Within PET-OMat-S (machine-learned potential), MgAg2SbS4 (space group I-42m) (remark: without LO-TO splitting) is found to have a highest zone-center phonon of 306 cm-1.